Within r2SCAN, HfTi2NiRh2Al3 in Amm2 is found to have an electrons per atom (filled shells, Rh 4d) of 8.3, a band centre from the Fermi level (filled shells, Rh 4d) of -3.21 eV, an electrons per atom (filled shells, Al 3p) of 2.4 and a band centre from the Fermi level (filled shells, Al 3p) of -3.11 eV.